Simulation summary

single O adatom on uncoated GaAs(110)
functional: transition-state theory on PBEsol with r2SCAN+rVV10's prefactor
remark: the same calculation in r2SCAN+rVV10 missed its lab check on barriers; the saddle lies beneath the surface
per-path rate constant for hopping in the lowest-barrier direction at 25 °C: 1.1e-16 s⁻¹
per-path rate constant for hopping in the lowest-barrier direction at 100 °C: 6.8e-11 s⁻¹
per-path rate constant for hopping in the lowest-barrier direction at 250 °C: 0.00029 s⁻¹
per-path rate constant for hopping in the lowest-barrier direction at 400 °C: 1.4 s⁻¹